DFT results

At the r2SCAN+rVV10 shifted to the HSE06 gap level, C14H17IO3 (#2) shows a refractive index at 589 nm in a direction 39° from the b axis of 1.72, a n (λ = 589 nm, E at 40° to a) of 1.75 and a principal index of refraction at λ = 589 nm with vibration direction 17° from c of 1.81.
According to r2SCAN+rVV10 shifted to the HSE06 gap, K2SrSnSe4 (potassium strontium tin selenide) (#121) has an ordinary refractive index at 589 nm of 2.44 and a refractive index along the c axis at 589 nm of 2.50.